{"formula": "Ti2RhPd", "sg": "P4/mmm", "xc": "r2SCAN meta-GGA", "Drude plasma energy ħΩ_p [eV]": 4.07, "vF,rms [×10⁵ m/s]": 3.45, "ρλ [×10⁻¹⁶ Ω m²]": 11.6, "lowest Drude plasma frequency [eV]": 2.98, "plasma frequency along the direction where it is highest [eV]": 4.52, "best-axis ρλ [×10⁻¹⁶ Ω m²]": 9.50}
{"formula": "Cs2SiB4S9", "sg": "C2", "xc": "r2SCAN+rVV10", "⟨q_Bader⟩(Cs) [e]": 0.86, "⟨q_Bader⟩(Si) [e]": 2.67, "⟨q_Bader⟩(B) [e]": 1.71, "⟨q_Bader⟩(S) [e]": -1.25}
{"formula": "Sc2CuSi", "sg": "Amm2", "xc": "r2SCAN meta-GGA", "reflectance at 450 nm [%]": 42, "reflectance at 550 nm [%]": 52, "reflectance at 633 nm [%]": 53, "reflectance at 650 nm [%]": 51}
{"formula": "C8H7FO2", "sg": "P21/c", "xc": "r2SCAN+rVV10", "density-of-states mass of conduction electrons [m_e]": 8.0, "effective density of states for electrons at T = 300 K [per cm³]": 5.6e+20, "energy offset of the second conduction band from the first [eV]": 0.00, "effective mass of holes [m_e]": 2.4, "hole DOS effective mass [m_e]": 3.4, "valence-band effective DOS at 300 K [per cm³]": 1.6e+20}
{"formula": "C10H16F6N10O2Si", "sg": "P-1", "xc": "r2SCAN+rVV10 shifted to the HSE06 gap", "principal refractive index at 589 nm (32° from b)": 1.45, "refractive index for 589 nm light polarised at an angle of 41° to the a-axis": 1.81, "RI at 589 nm (54° from the c axis)": 1.94}
{"formula": "C11H11N9O3", "sg": "P-1", "xc": "r2SCAN+SOC", "valence-band spin splitting [meV]": 0.00, "valence-band spin-splitting coefficient α [eV Å]": 0.00, "conduction-band spin splitting [meV]": 0.00, "k-linear conduction-band spin-splitting coefficient [eV Å]": 0.00}
{"formula": "BaLaTe2", "sg": "P63/mmc", "xc": "r2SCAN+rVV10", "calculated band-gap energy [eV]": 0.00}
{"formula": "Mg2Ag5Ga", "sg": "Pbam", "xc": "r2SCAN meta-GGA", "imaginary part of the dielectric constant due to interband transitions at 0.5 eV": 67, "imaginary part of the dielectric constant due to interband transitions at 0.75 eV": 37, "imaginary part of the dielectric constant due to interband transitions at 1 eV": 26, "imaginary part of the dielectric constant due to interband transitions at 1.25 eV": 19, "imaginary part of the dielectric constant due to interband transitions at 1.5 eV": 16, "imaginary part of the dielectric constant due to interband transitions at 2 eV": 14}